Calculated properties

With HSE12, we obtain for Bi7 S12 Sb1 (Pm, No. 6) a calculated band gap of 2.17 eV.